Computed values

## oxygen vacancy (V_O) in low-density amorphous InGaZnO<sub>4</sub> (ρ = 4.75 g/cm³)
HSE06 + transition-state theory with r2SCAN prefactors results
remark: a learned potential made the glass; not checked against measurements
σ<sub>Ea</sub> of the defect diffusion coefficient over samples, charge +2, 100 to 400 °C: 0.16 eV